Calculations on perovskite SrTiO3 with 1 N for O and 1 F for O in 8 formula units (lowest arrangement found, stress-free, space group P1) with r²SCAN+rVV10 (remark: not checked against measurements; its symmetry isn't settled) yield a fraction of O character at the top of the valence band of 0.68, a fraction of N character at the top of the valence band of 0.24 and a Ti-projected weight of the conduction band edge of 0.94.
With r²SCAN on HSE06 geometries, we obtain for titanium replacing zirconium in monoclinic zirconium(IV) oxide (charge +2, spin 1, about C1 symmetry, nucleus: O with 1 Ti at 2.17 Å, 2 Zr at 2.19 to 2.20 Å and 3 O at 2.38 to 2.48 Å, 2.47 Å from the atom with the most spin) (remark: a lower, rearranged state exists) an electric quadrupole interaction constant eQV_zz/h of O-17 of -10.9 MHz and a N↑ − N↓ in the atom's Voronoi cell of 0.663 electrons.